{"compound": "monoclinic Sn3Ag2Se8", "space_group": "C2/m, No. 12", "system": "neutral silver on the tin site (site 1 of 2), pure-element reservoirs, 26-atom supercell", "method": "DFT-PBEsol", "remark": "doubtful", "formation energy E_f [eV]": 0.84}